LuIr2BeSi in I4mm by DFT (r2SCAN) => density 13.01 g/cm³, energy above competing phases 14 meV/atom, cohesive energy 6.34 eV/atom, states at Fermi level 0.35 per eV per atom
NaLi3F4 in R-3m, no. 166 by DFT (r2SCAN) => net moment 0.0 μB per atom
Na3La3Sn2S8 in R3m, no. 160 by DFT (r2SCAN) => net moment 0.0 μB per atom
Na2CuGaP2 in Pmmn, no. 59 by an independent-particle absorption spectrum (r2SCAN+rVV10, shifted to HSE06's gap) => birefringence at 589 nm 0.744, refractive index at 589 nm 3.70, calculated height of the onset of absorption above the band gap 0.11 eV